adsorbed N(CH3)2 on tetragonal MoSi2(112) (Si termination, Si precoverage 14.5 nm⁻²), 1.24 nm² cell | rev-vdW-DF2 (remark: the layer is metastable) | d_min(N–Si), adsorbate N to surface Si: 1.73 angstrom | longest C-H bond length in the adsorbate: 1.11 angstrom | longest C-N bond length in the adsorbate: 1.46 angstrom
electron-induced dipolar dissociation of gaseous (CF3)2CHOH into H⁻ and (CF3)2COH⁺, parent molecule: hexafluoroisopropanol | CCSD(T)//ωB97X-D3(BJ) (remark: not checked against measurements) | 0 K thermochemical threshold energy: 12.12 eV
Ca-doped polar orthorhombic (Pca2_1) Hf0.5Zr0.5O2 with Ca on 3.12% of cation sites, compensating vacancies on 1.56% and uncompensated vacancies on 3.12% of the O sites, stress-free, one quasi-random Zr16Hf15CaO61 cell | r2SCAN+rVV10 (remark: not checked against measurements) | isotropic aggregate bulk modulus, (KV + KR)/2: 215 GPa | Hill shear modulus, GH: 104 GPa
amorphous InGaZnO4 generated with a cooling rate of 270 K/ps, Ga atom (bonded to 4 O; 3.54 Å from the defect) at interstitial H (charge -1; as a hydroxyl; nearest metals Ga at 2.2 Å, Ga at 2.3 Å, Ga at 2.6 Å, Zn at 2.7 Å and Ga at 2.8 Å) | r2SCAN meta-GGA (remark: not checked against measurements; a learned potential made the glass; metals trap two of the electrons, and in HSE06 such forms are almost never as stable as charge +1; includes a lasting rearrangement of the glass; without the cell's charged background, about 0.2 eV higher per unit of positive charge; with the core hole its sign may differ) | initial-state Ga 1s core-level binding energy shift relative to the Ga average in the defect-free film: 0.10 eV | ΔEB(Ga 1s, initial state) with respect to the same site in the defect-free cell: 0.24 eV
O dangling bond (backed by one Hf) with F in place of the O near the interface of amorphous HfO2 on monolayer WSe2, 1.3 Å into the amorphous HfO2 from interface 1 | HISS (remark: one site in one model; shallow levels aren't counted) | stable charge state q for all Fermi levels in the gap of the WSe2 monolayer: 0.00 e
Ag(111)-supported Pt2 cluster, lowest form found, unreacted with the surface | DFT (PBEsol) (remark: the same calculation in r2SCAN+rVV10 missed its lab check; the program warned about an electronic state) | average binding energy per atom of the supported cluster, free-atom reference (positive = bound): 4.61 eV
rutile TiO2 with 1 Ti replaced by Hf in a supercell of 8 formula units, (110) film at -2% biaxial strain, space group C2/m, the ideal rutile cell's axes a ≤ b | PBEsol on r2SCAN+rVV10 geometries (remark: not checked against measurements; for one orientation of the dopants) | average titanium Born charge along a: 6.06 e | average Born effective charge of Ti along the b axis: 6.06 e | mean Born effective charge Z*cc of Ti: 7.38 e | average hafnium Born charge along a: 5.92 e | average Born effective charge of Hf along the b axis: 5.92 e | mean Born effective charge Z*cc of Hf: 6.98 e
the gas-phase dissociation TiCl2(NMe2)2 → TiCl(NMe2)2 + Cl | B2GP-PLYP-D3(BJ)//ωB97X-D3(BJ) (remark: not checked against measurements) | bond dissociation energy at 0 K: 4.76 eV
amorphous SiO2 surface bearing 4.1 OH groups per nm², reaction O-[C4H12NSi]* + Ru(dmpd)2 → O-Ru(dmpd)* + [C4H12NSi]dmpd (Ru(dmpd)2 = bis(2,4-dimethylpentadienyl)ruthenium) at a full inhibitor layer of bis(dimethylamino)dimethylsilane (bound by SiMe2(NMe2)2 + H* → SiC4H12N* + C2H7N; 2.1 per nm²), 1.45 nm² cell, gas at 10 Pa | transition-state theory on ωB97M-V//r2SCAN+rVV10 (remark: not checked against measurements; a higher saddle may lie on the way; a spectator ligand has slipped on or left its metal; one patch of a glass that a learned potential made; the slab has a lower form; with estimated vibrations) | log10(k/s⁻¹) from the adsorbed state at 250 °C: -31.8
wurtzite BeO [No. 186], complex formed by a vacancy on the Be sublattice and a vacancy on the O sublattice (V_Be–V_O), charge -2, atom: O with 3 Be at 1.54 to 1.55 Å, 1.8 Å from the defect | r2SCAN ΔSCF (remark: such values missed their lab check) | O 1s core-level shift relative to the perfect crystal: -2.77 eV | initial-state O 1s binding-energy shift with respect to the pristine crystal: -2.82 eV | final-state term of the O 1s CLS (referenced to the defect-free bulk): 0.05 eV
an isolated pair of neutral Xe and Bi atoms, lowest electronic state found, classical scattering by the repulsive part of the potential, by centre-of-mass energy | scalar-relativistic LDA (remark: not checked against measurements) | momentum-transport cross section for collisions at 100 eV: 6.57 Å² | momentum-transport cross section for collisions at 300 eV: 4.17 Å² | momentum-transport cross section for collisions at 1000 eV: 2.40 Å² | momentum-transport cross section for collisions at 3000 eV: 1.33 Å²
amorphous indium gallium oxide (In:Ga = 2:1 in atomic ratio) with interstitial oxygen, mean over sites, Fermi level at the conduction band minimum, against ½O2 | HSE06 hybrid DFT (remark: a learned potential made the glass; not checked against measurements, and a related check on crystals missed) | E_f (q = 0): 1.00 eV | E_f (q = -2): -0.53 eV
α-As2Se3, Ta interstitial defect (Ta_i) | r2SCAN+rVV10 with HSE06 band edges (remark: a lower state may be missing; spin-orbit coupling matters here, and is left out; less sure for a partly filled d or f shell; a charge may not be stable) | (-1/-2) charge transition level above the VBM: 1.93 eV | (-1/-2) charge transition level below the CBM: 0.07 eV
α-Al2O3, Al-site Os (Os_Al), net spin 1 μB at charge -4 and 2 μB at charge -5, in a metastable form at charge -4 | DD-r2SCAN (remark: one charge is never the lowest (negative U); the same atoms are lower as another defect; an unsure charge correction; such values missed their lab check) | emission linewidth at 0 K for hole capture by the -5 charge state: 0.61 eV
BHN(CH3)2 on Mo(321) | rev-vdW-DF2 (remark: this method missed its lab check) | E_form using BH3, NH3, CH4 and H2 gases as references: -1.82 eV
beta-Ga2O3 [No. 12], O-site Te (Te_O), in its lowest form at each charge | HSE06 hybrid DFT (remark: not checked against measurements) | ΔE^f (q = +2, EF = Ev, hydrostatic, ΔV/V0 = -1.5%): 310 meV | ΔE^f (q = +2, EF = Ev, hydrostatic, ΔV/V0 = +1.5%): -315 meV | change in defect formation energy at +2% biaxial strain in the (001) plane for charge state +2, with the Fermi level at the VBM: -198 meV | strain-induced shift in formation energy for charge state q = +2 with EF at the valence band maximum, uniaxial stress along [100], ε = -1%: 12 meV | strain-induced shift in formation energy for charge state q = +2 with EF at the valence band maximum, uniaxial stress along [100], ε = +1%: -11 meV
CH3C(CH2)CH3* → CH3C(CH2)CH2* + H* on the Al-terminated RuAl(100) surface | rev-vdW-DF2 (remark: this method missed its lab check) | energy barrier for the surface reaction from the adsorbed initial state: 1.08 eV | TS energy vs. gas-phase reactant: 0.25 eV
sinoite (Si2ON2), Si-site Hf (Hf_Si) | r2SCAN with HSE06 band edges | ZPL energy for hole capture by the -2 charge state: 5.11 eV | Franck–Condon shift for hole capture at charge -2: 2.37 eV | emission linewidth at 300 K for hole capture by the -2 charge state: 0.93 eV
Ti(CH3C(CH2)CH3)Cl3 adsorbed on Al-terminated γ-TiAl(110) | RPBE//rev-vdW-DF2 (remark: the same calculation in rev-vdW-DF2 missed its lab check; some starts fell apart, so it may be short-lived) | ΔEf [Ti(s), CH4(g), HCl(g), H2(g) reference]: -0.33 eV
a-In-Ga-O (cation ratio In:Ga = 3:1), In atom (bonded to 5 O; 3.56 Å from the defect) at an O vacancy (charge +2; the missing O was bonded to 3 In and 1 Ga; nearest metals In at 2.4 Å, In at 2.4 Å, In at 2.7 Å, Ga at 3.0 Å and Ga at 3.5 Å) | r2SCAN meta-GGA (remark: such values missed their lab check, which had only other elements; a learned potential made the glass; includes a lasting rearrangement of the glass) | C_Q (e²qQ/h) of ¹¹⁵In: -315 MHz | asymmetry parameter η of the electric field gradient tensor: 0.70
hydroxylated monoclinic ZrO2(-111), with 4.5 bridging OH per nm², reaction [C4H8O]H* + Ru(EtCp)2 → [C4H8O]Ru(EtCp)* + EtCpH (Ru(EtCp)2 = bis(ethylcyclopentadienyl)ruthenium) at a full inhibitor layer of butanal (bound by butanal + H* → C4H9O*; 3.0 per nm²), 1.33 nm² cell, gas at 10 Pa | transition-state theory on rev-vdW-DF2//r2SCAN+rVV10 (remark: not checked against measurements; from a constrained structure, not a true saddle; with estimated vibrations) | Arrhenius activation energy for reaction from the adsorbed state (250 °C): 1.92 eV | log10(k/s⁻¹) from the adsorbed state at 250 °C: -6.0 | log kb (base 10, backward reaction, s⁻¹) at 250 °C: 10.2 | log10 of the reactive uptake coefficient at 250 °C: -20.1
gas-phase dissociative electron attachment e⁻ + SiI(OMe) → Si(OMe)⁻ + I | PBE0-D3(BJ)//ωB97X-D3(BJ) (remark: not checked against measurements) | 0 K thermochemical threshold energy: 2.62 eV
AlN(10-10), with one NH2 on each top Al and one H on each top N, surface N atom (bonded to H and Al, and to Hf of the adsorbate; accepting an H bond from N; level with the adsorbate-free surface's top heavy atom) beside the adsorbed product of the step N-H* + Hf(NMe2)4 → N-Hf(NMe2)3* + HNMe2, coverage 1.08 per nm² | r2SCAN ΔSCF on r2SCAN+rVV10 geometries (remark: its lab check passed, but had no case like this; the product may have lower forms) | N 1s XPS binding energy referred to the vacuum level of the surface before adsorption and calibrated to a single measured peak: 400.11 eV | ΔBE(N 1s) vs. the substrate peak: -0.76 eV | initial-state component of the N 1s binding energy shift with respect to the substrate line: -0.89 eV | N 1s core-level shift from the substrate line (final-state part only): 0.13 eV
second Si–N cleavage intermediate of SiF3-NH2 (SiN_x cluster model) in water with OH⁻ as the attacking species, 3 further explicit waters, etchant at 1 mol/L, associative path; at this point: adduct | B3LYP-D4/C-PCM | Si–N(leaving group) distance: 1.734 angstrom | internuclear separation R(Si–O) of the new bond: 1.683 angstrom | new bond–leaving group bond angle: 123 °
layered hexagonal phase of AlN with a neodymium cation fraction of 8.33%, constrained to stay flat, stress-free, one quasi-random Al44Nd4N48 cell | HSE06 on r2SCAN+rVV10 geometries (remark: this method missed its lab check; 4f levels left out) | calculated band gap (counting any defect levels): 3.54 eV
gaseous BaMe⁻, singlet, anion of: methylbarium | ωB97X-D3(BJ) | Ba–C interatomic distance: 2.662 angstrom
hydroxylated m-HfO2(001) at a bridging OH coverage of 7.6 nm⁻², Hf atom (in C9H24HfN3; bonded to 3 N, and to 3 O of the surface) of the adsorbed product of the step O-H* + Hf(NEtMe)4 → O-Hf(NEtMe)3* + HNEtMe, coverage 0.95 per nm² | r2SCAN on r2SCAN+rVV10 geometries (remark: the product may have lower forms) | ground-state Bader charge of Hf: 2.51 e | net Bader charge of the core-ionized hafnium atom, core-hole charge included: 2.55 e | Bader electron gain ΔN of the adsorbate in response to core ionization (overestimates the transferred charge): 0.30
the aqueous oxidation of the Ge-Si bond of GeH(GeH3)2-SiH3 (a cluster model of SiGe) by HO2⁻, 3 further explicit waters, etchant at 1 mol/L, multistep oxidation | ωB97M-V/SMD//B3LYP-D4 (remark: this method missed its lab check) | G_rel of the reactant complex (RC) at 25 °C, with the infinitely separated reactants set to zero: 15.6 kJ mol⁻¹ | Gibbs energy of activation Δ‡G for TS1 measured from the isolated reactants (formation of the Si-O bond, 25 °C): 31.3 kJ mol⁻¹ | G_rel of the first intermediate (uncleaved bond) at 25 °C, referenced to the free reactants: 18.7 kJ mol⁻¹ | ΔG of IM2 relative to isolated reactants at 25 °C (bond broken, vacated site empty): 7.2 kJ mol⁻¹ | Gibbs energy of the third transition state relative to the separated reactants (Ge-O forms and O-O breaks, 25 °C): 45.9 kJ/mol | G(product complex) − G(separated reactants) at 25 °C: -412.1 kJ mol⁻¹
fluorinated silicate glass (SiOF) containing 7 at.% F (Si36F8O68 cell), reaction Si-F + HF → Si-F + HF of one molecule with one Si-F bond, at one 1.59 Å bond picked for a low product, with the attacked Si bonded to 1 F and 3 O, and the leaving F to 1 Si, at the transition state | r2SCAN+rVV10 (remark: the glass is a bond-switching model) | magnitude of the imaginary frequency with all other glass atoms fixed: 414 cm-1 | internuclear distance r between the attacked silicon and the leaving fluorine: 1.91 angstrom | Si(attacked)–F(molecule) distance: 1.89 angstrom | distance between the F of the molecule and the transferred H: 1.17 angstrom | d(F_leaving–H_transferred): 1.14 angstrom
the gas-phase reaction WOF4 + NH3 → WOF3(NH2) + HF | PBE0-D3(BJ) (remark: not checked against measurements; the barrier from the reactants' complex may be much higher) | one-step activation enthalpy at 298 K relative to the separated reactants: 72.0 kJ mol⁻¹ | entropy of activation at 298 K and 1 bar (elementary step, from separated reactants): -145 J/(mol K)
H-terminated Si(001)-(2×1) except at the reaction site, reaction SiH2Cl2(g) → SiHCl2* + H* (dissociative adsorption) at the two atoms of one dimer (bare Si and bare Si), 2.36 nm² cell | rev-vdW-DF2//r2SCAN+rVV10 (remark: not checked against measurements) | energy of adsorption before reaction, with negative values for bound states: -0.33 eV | reaction energy from separated reactants to product: -2.28 eV
the reaction WCl3* → WCl2* + Cl* on W(110) | rev-vdW-DF2 (remark: the barrier may be far too high, as the path may not begin at the reactant's lowest pose; further bonds break past the saddle) | W–Cl distance in the transition state, breaking bond: 2.81 angstrom | abs(ν_imag) at the TS, rigid slab: 85 cm-1 | Bader charge on the adsorbate in the transition state (net): -1.00 e | change in forward activation energy on including zero-point energy: -0.02 eV